Computed values

compound & space group & method & result & measured \\
\hline
MnZn2As2 & Pmm2 & r2SCAN+rVV10 & ρ 5.58 g cm⁻³; E_coh 2.84 eV atom⁻¹ & - \\
double perovskite Sr2MgUO6 & - & DFT-r2SCAN & ρ 6.42 g cm⁻³; energy relative to competing phases 9 meV per atom; E_coh 6.09 eV atom⁻¹ & - \\
NiFeO(AsO4) & C2/c & r2SCAN+U & ρ 4.77 g cm⁻³ & - \\
Rh2O3(II)-type Al2O3 & - & DFT-PBE & ρ 3.95 g cm⁻³; energy relative to competing phases 93 meV per atom; E_coh 6.13 eV atom⁻¹ & Al2O3 (phase not stated): density 3.97 g/cm³ (fibre), cohesive energy 6.389 eV per atom (atomization enthalpy at 298 K, thermochemical cycle) \\
Ca3Pt7B2 & R-3m & DFT-PBE & ρ 12.38 g cm⁻³; energy relative to competing phases -71 meV per atom; E_coh 5.59 eV atom⁻¹; DOS at the Fermi level 0.20 per eV per atom & - \\
Cs3AgI4 & I-43m & r2SCAN+rVV10 & ρ 4.72 g cm⁻³; E_coh 2.80 eV atom⁻¹ & - \\
AgMn2FeSe4 & P-42m & DFT-r2SCAN & ρ 4.95 g cm⁻³; E_coh 3.63 eV atom⁻¹ & - \\
La2U2O9 & P-3m1 & DFT-PBEsol & ρ 8.39 g cm⁻³ & - \\
SnO & Pca2_1 & DFT-PBE & ρ 5.14 g cm⁻³; energy relative to competing phases 7 meV per atom; E_coh 4.40 eV atom⁻¹ & SnO (P4/nmm): cohesive energy 833 kJ/mol (heats of formation); SnO (tetragonal, P4/nmm): density 6.45 g/cm³ (298 K) \\
Zr2CuP & P2_1/m & DFT-PBEsol & ρ 6.92 g cm⁻³; DOS at the Fermi level 0.75 per eV per atom & - \\
NaSrVO4 & P3 & r2SCAN+U & ρ 3.76 g cm⁻³; energy relative to competing phases 31 meV per atom & - \\
YMnNi4 & Cmmm & DFT-r2SCAN & ρ 7.52 g cm⁻³; energy relative to competing phases 6 meV per atom; E_coh 4.65 eV atom⁻¹; DOS at the Fermi level 0.58 per eV per atom & - \\
NbV & Fd-3m & DFT-PBE & ρ 7.52 g cm⁻³; energy relative to competing phases 119 meV per atom; E_coh 6.11 eV atom⁻¹; DOS at the Fermi level 1.75 per eV per atom & - \\
Be3TiN3 & P6_3/mmc & r2SCAN+rVV10 & ρ 3.67 g cm⁻³; E_coh 5.82 eV atom⁻¹; DOS at the Fermi level 0.162 per eV per atom & - \\
cementite (Fe3C) & - & DFT-r2SCAN & ρ 7.72 g cm⁻³; energy relative to competing phases 157 meV per atom; E_coh 5.25 eV atom⁻¹; DOS at the Fermi level 0.62 per eV per atom & density 7.68 g/cm³ (cohenite (cementite), calculated from cell, X-ray) \\
NaAgSe & P6_3mc & DFT-r2SCAN & ρ 4.56 g cm⁻³; energy relative to competing phases 82 meV per atom; E_coh 2.82 eV atom⁻¹ & - \\
Y2MnMoO6 & P21/c & r2SCAN+U & ρ 5.79 g cm⁻³ & - \\
LiCrO2 & Fd-3m & DFT-r2SCAN & ρ 4.37 g cm⁻³; energy relative to competing phases -127 meV per atom; E_coh 5.11 eV atom⁻¹ & - \\
BaSrNiPoO6 & F-43m & r2SCAN+U & ρ 7.14 g cm⁻³; energy relative to competing phases 23 meV per atom & - \\
Ba5Sr2Pd & I4/m & DFT-r2SCAN & ρ 3.80 g cm⁻³; E_coh 2.35 eV atom⁻¹; DOS at the Fermi level 1.06 per eV per atom & - \\
RbAlMo2O8 & P-3 & DFT-r2SCAN & ρ 3.63 g cm⁻³; energy relative to competing phases -20 meV per atom; E_coh 5.64 eV atom⁻¹ & - \\
SrMg2P2 & P-3m1 & DFT-PBE & ρ 2.81 g cm⁻³; energy relative to competing phases -175 meV per atom; E_coh 3.31 eV atom⁻¹ & - \\
CsLuCdS3 & R3m & DFT-r2SCAN & ρ 5.26 g cm⁻³; energy relative to competing phases 19 meV per atom & - \\
Rb2PdAs2 & Cmcm & DFT-PBE & ρ 4.42 g cm⁻³; energy relative to competing phases -108 meV per atom; E_coh 2.75 eV atom⁻¹ & - \\